| Compound | Symmetry | Functional | Remark | Energy relative to the P4mm structure [meV/atom] |
|---|---|---|---|---|
| SrTiO₃ | R3m, no. 160 | LDA | doubtful | -0.110 |